Ti3InC4 in Pm-3m, no. 221 was studied in DFT-r2SCAN, where its net magnetization equals 0.0 Bohr magnetons per atom.

La2Ga3Sn3 in Pmmm, no. 47 was studied in DFT-r2SCAN, where its net magnetization equals 0.0 Bohr magnetons per atom.

Within r²SCAN+rVV10, Ho3GaS6 in Cmc21, no. 36 (remark: 4f moments left out) is found to have a net magnetization of 0.0 Bohr magnetons per atom.

Ti2BN in Cmcm, no. 63 was studied in r²SCAN+rVV10, where its net magnetization equals 0.0 Bohr magnetons per atom.

Within DFT-r2SCAN, Y3Ga9Al2 in Immm is found to have a net magnetization of 0.0 Bohr magnetons per atom.

Within DFT-r2SCAN, Nd2HgO4 in C2/m, no. 12 (remark: 4f moments left out) is found to have a net magnetization of 0.0 Bohr magnetons per atom.

Within DFT (LDA), Hf4N3 in R3m, no. 160 (remark: the magnetic order is undecided) is found to have a net magnetization of 0.1 Bohr magnetons per atom.

Within DFT-r2SCAN, Sc32NiSb31 in Im-3m, no. 229 is found to have a net magnetization of 0.1 Bohr magnetons per atom.

Within DFT-r2SCAN, Fe3CoGa in R-3m, no. 166 is found to have a net magnetization of 1.8 Bohr magnetons per atom.

Within r²SCAN+rVV10, Y2Te3 (diyttrium tritelluride) in Fddd, no. 70 is found to have a net magnetization of 0.0 Bohr magnetons per atom.

Within DFT-r2SCAN, beta-niobium subnitride in P-31m, no. 162 is found to have a net magnetization of 0.0 Bohr magnetons per atom.

Within DFT-r2SCAN, SnMo6S8 in R-3, no. 148 is found to have a net magnetization of 0.0 Bohr magnetons per atom.

Ta5W11 in Pm, no. 6 was studied in r²SCAN+rVV10, where its net magnetization equals 0.0 Bohr magnetons per atom.

Within DFT-PBEsol, MgZr63 in Im-3m is found to have a net magnetization of 0.0 Bohr magnetons per atom.

Cu15Hg8ReSi8Te24S8 in P1 was studied in r²SCAN+rVV10, where its net magnetization equals 0.0 Bohr magnetons per atom.

Within DFT-r2SCAN, ZrOs2 in P63/mmc, no. 194 is found to have a net magnetization of 0.0 Bohr magnetons per atom.